First-principles data

Compound & Case & Theory & Remark & Result \\
\hline
Ge–O bond cleavage in Ge(OH)3-OGeH3 (a cluster model of GeO2) by H3PO4 in aqueous solution & 3 further explicit waters, etchant at 1 mol/L, associative path & r2SCAN-D4/SMD//B3LYP-D4 & this method missed its lab check & Δ‡G at 25 °C (greatest increase from the reactants or any preceding local minimum) 28.8 kJ mol⁻¹; per-bond log10 TST rate (rate in s⁻¹) for 1 M etchant at T = 25 °C 7.7 \\
rupture of the Si–N bond of Si(OSiH3)2(NH2)-NHSiH3 (a model cluster for silicon oxynitride) by a water molecule with the aid of H3PO4 in aqueous solution & 3 further explicit waters, etchant at 1 mol/L, associative path & r2SCAN-D4/SMD//B3LYP-D4 & this method missed its lab check; probably overstates the barrier, as another protonated group would leave first; ωB97M-V's Si-N barriers are far below those from measured etch rates & Δ‡G at 25 °C (greatest increase from the reactants or any preceding local minimum) 35.9 kJ mol⁻¹; per-bond log10 TST rate (rate in s⁻¹) for 1 M etchant at T = 25 °C 6.5 \\
hydrolysis of the Si–N bond in the silicon nitride cluster model Si(OH)3-NH2 by water in aqueous solution & 1 further explicit water, in pure water, associative path & DLPNO-CCSD(T)/CBS//B3LYP-D4 plus ωB97M-V/SMD solvation & this method missed its lab check; ωB97M-V's Si-N barriers are far below those from measured etch rates & Δ‡G at 25 °C (greatest increase from the reactants or any preceding local minimum) 76.0 kJ mol⁻¹; log10(k_Eyring/s⁻¹) per bond at 25 °C in pure water -0.5 \\
aqueous oxidation of the Ge-Si bond of Ge(SiH3)(OH)2-SiH3 (a cluster model of SiGe) by peracetic acid with HF & 3 further explicit waters, etchant at 1 mol/L, its parts already together, multistep oxidation & ωB97M-V/SMD//B3LYP-D4 & this method missed its lab check; ωB97M-V's barriers for Ge and SiGe are far above those from measured etch rates & Δ‡G at 25 °C (greatest increase from the reactants or any preceding local minimum) 78.8 kJ mol⁻¹; lg(k/s⁻¹) per bond from Eyring theory at 25 °C and c(preassociated etchant) = 1 mol/L -1.0 \\